Compound; Space group; Theory; Formation enthalpy [eV per atom]
rhombohedral GaAuTe2; R3m; GGA-PBE; -0.19